Simulation summary

According to r2SCAN, Al3Mn2Si2 (Cm, monoclinic) has a plasma frequency of 1.68 eV, a rms Fermi velocity of 2.32 ×10⁵ m/s, a resistivity times mean free path of 43.0 ×10⁻¹⁶ Ω m², a lowest plasma frequency of 1.17 eV, a highest plasma frequency of 2.21 eV and a resistivity times mean free path along best axis of 27.6 ×10⁻¹⁶ Ω m².

According to r2SCAN, Co3Ni (P2_1/m, monoclinic) has a plasma frequency of 6.24 eV, a rms Fermi velocity of 5.07 ×10⁵ m/s, a resistivity times mean free path of 8.78 ×10⁻¹⁶ Ω m², a lowest plasma frequency of 6.11 eV, a highest plasma frequency of 6.34 eV and a resistivity times mean free path along best axis of 7.54 ×10⁻¹⁶ Ω m².